First-principles data

We ran r2SCAN on TiNb3C2P2(11-20) (space group #156) (8.1 Å film) and found that its density of states within about 0.2 eV of the Fermi level is 0.504 states/eV per atom.

When Y2Au2Sn(101) (space group #136) (10.7 Å film) is calculated with r2SCAN, the density of states within about 0.2 eV of the Fermi level is 0.567 states/eV per atom.